DFT results

| Formula | Symmetry | Case | Method | Remark | Result |
|---|---|---|---|---|---|
| Fe$_4$GaAl$_5$ intermetallic | P4/mmm | - | PBEsol+DMFT | - | largest persistent d-electron local moment in the paramagnet 0.648 μ_B; instantaneous d-shell moment (maximum over sites) 1.752 μ_B; ratio of the quasiparticle effective mass to the band mass 1.712 |
| Mn$_3$Ga$_2$Al$_2$ intermetallic | - | (100)-oriented slab, slab thickness of about 8 Å, indexed in the ordered cell, Al atoms nearest the surface replaced with Sn | PBEsol+DMFT | - | largest persistent d-electron local moment in the paramagnet 3.081 μ_B; instantaneous d-shell moment (maximum over sites) 3.316 μ_B |
| NbAu$_4$ intermetallic | - | (0001)-oriented slab, thickness ≈ 12 Å, indexed as {111} in the underlying cubic cell | PBEsol+DMFT | - | largest persistent d-electron local moment in the paramagnet 0.143 μ_B; instantaneous d-shell moment (maximum over sites) 1.750 μ_B; ratio of the quasiparticle effective mass to the band mass 1.073 |
| Fe$_2$CuAl$_3$ intermetallic | - | (110)-oriented slab, thickness of about 8 Å, with substitution of the outermost Cu by Ag | PBEsol+DMFT | - | largest persistent d-electron local moment in the paramagnet 1.248 μ_B; instantaneous d-shell moment (maximum over sites) 2.008 μ_B; ratio of the quasiparticle effective mass to the band mass 2.235 |
| MgV2Ga4 | I4/mmm | Mo substituting for V, 1 in 8 | PBEsol+DMFT | doubtful: the result may owe much to the strain of another method's geometry | largest persistent d-electron local moment in the paramagnet 0.661 μ_B; instantaneous d-shell moment (maximum over sites) 2.034 μ_B |
| magnesium titanium nitride MgTiN$_2$ | R-3m | (11-20) face, film 7.5 angstroms in thickness | PBEsol+DMFT | - | largest persistent d-electron local moment in the paramagnet 0.065 μ_B; instantaneous d-shell moment (maximum over sites) 1.376 μ_B |
| MoRu$_2$Co intermetallic | P-6m2 | (11-20) face, film 8.1 angstroms in thickness | PBEsol+DMFT | - | largest persistent d-electron local moment in the paramagnet 1.260 μ_B; instantaneous d-shell moment (maximum over sites) 1.808 μ_B; ratio of the quasiparticle effective mass to the band mass 2.018 |
| scandium manganese sulfide Sc$_2$MnS$_4$ | I4$_1$/amd | Y$_\text{Sc}$, 1 out of 8 | PBEsol+DMFT | not the ground state | largest persistent d-electron local moment in the paramagnet 4.707 μ_B; instantaneous d-shell moment (maximum over sites) 4.739 μ_B |
| CrCo$_8$ intermetallic | I4/mmm | - | PBEsol+DMFT | - | largest persistent d-electron local moment in the paramagnet 0.613 μ_B; instantaneous d-shell moment (maximum over sites) 2.289 μ_B |
| MnGaAl | Amm2 | - | PBEsol+DMFT | - | largest persistent d-electron local moment in the paramagnet 1.170 μ_B; instantaneous d-shell moment (maximum over sites) 2.209 μ_B; ratio of the quasiparticle effective mass to the band mass 2.598 |
| Fe5Al3B2 | P4/mbm | O substituting for B, 12.5% O | PBEsol+DMFT | - | largest persistent d-electron local moment in the paramagnet 0.770 μ_B; instantaneous d-shell moment (maximum over sites) 1.855 μ_B |
| Hf3VN | Cmcm | - | PBEsol+DMFT | - | largest persistent d-electron local moment in the paramagnet 1.093 μ_B; instantaneous d-shell moment (maximum over sites) 2.168 μ_B; ratio of the quasiparticle effective mass to the band mass 1.621 |
| calcium niobium oxide Ca$_2$Nb$_3$O$_8$ | C2/m | - | PBEsol+DMFT | - | largest persistent d-electron local moment in the paramagnet 0.362 μ_B; instantaneous d-shell moment (maximum over sites) 1.443 μ_B |
| nickel indium tin selenide Ni$_3$InSnSe$_2$ | R-3m | P$_\text{Se}$, 1 out of 8 | PBEsol+DMFT | - | largest persistent d-electron local moment in the paramagnet 0.075 μ_B; instantaneous d-shell moment (maximum over sites) 0.986 μ_B |
| Rb2NaRuF6 | Fm-3m | - | PBEsol+DMFT | - | largest persistent d-electron local moment in the paramagnet 0.957 μ_B; instantaneous d-shell moment (maximum over sites) 1.225 μ_B |
| beta-AgAlO$_2$ | - | Ru$_\text{Ag}$, 1 out of 8 | PBEsol+DMFT | - | largest persistent d-electron local moment in the paramagnet 2.779 μ_B; instantaneous d-shell moment (maximum over sites) 2.829 μ_B |
| ZrV$_2$Ga$_4$ intermetallic | I4/mmm | Ta$_\text{Zr}$, 1 out of 4 | PBEsol+DMFT | - | largest persistent d-electron local moment in the paramagnet 0.266 μ_B; instantaneous d-shell moment (maximum over sites) 1.905 μ_B |
| Ta$_7$Nb$_7$V$_7$C$_{12}$P$_2$ | R3 | well-separated dopants | PBEsol+DMFT | - | largest persistent d-electron local moment in the paramagnet 0.201 μ_B; instantaneous d-shell moment (maximum over sites) 1.778 μ_B |
| YRhAu$_2$ intermetallic | I-4m2 | - | PBEsol+DMFT | - | largest persistent d-electron local moment in the paramagnet 0.066 μ_B; instantaneous d-shell moment (maximum over sites) 1.155 μ_B |
| CoPdMnNi intermetallic | C2/m | - | PBEsol+DMFT | - | largest persistent d-electron local moment in the paramagnet 3.059 μ_B; instantaneous d-shell moment (maximum over sites) 3.353 μ_B |
| Rh$_4$Co intermetallic | R-3m | (11-20) face, film 4.0 angstroms in thickness | PBEsol+DMFT | - | largest persistent d-electron local moment in the paramagnet 1.436 μ_B; instantaneous d-shell moment (maximum over sites) 1.876 μ_B; ratio of the quasiparticle effective mass to the band mass 2.344 |
| zirconium niobium tantalum silicide ZrNbTa$_2$Si$_2$ | P4mm | - | PBEsol+DMFT | - | largest persistent d-electron local moment in the paramagnet 0.041 μ_B; instantaneous d-shell moment (maximum over sites) 1.732 μ_B; ratio of the quasiparticle effective mass to the band mass 1.040 |
| CrSi$_4$P$_4$ | P1 | - | PBEsol+DMFT | - | largest persistent d-electron local moment in the paramagnet 2.066 μ_B; instantaneous d-shell moment (maximum over sites) 2.621 μ_B |
| WFe4Al | F-43m | Sn substituting for Al, 1 in 4 | PBEsol+DMFT | - | largest persistent d-electron local moment in the paramagnet 0.968 μ_B; instantaneous d-shell moment (maximum over sites) 2.015 μ_B |